Calculated properties

thermal ALD of W on W(110) from W(C6H6)2, then NH3 (doses: 10 Pa for 2 s then 100 Pa for 10 s, with 5 s purges) was studied in a mean-field microkinetic model on r2SCAN+rVV10//rev-vdW-DF2 (worse than guessing on published processes) (remark: this model missed its lab check; the model has no sink for the precursor's carbon, so any that stays limits growth; saturation is unsure, as dense layers rebuild the surface; no growth of W, with solid WC favoured; that may be false, as this functional puts deposition too far uphill), where its net per-cycle W growth at 300 °C equals 0.00 atoms/nm² and its net per-cycle W growth at 400 °C equals 0.00 atoms/nm².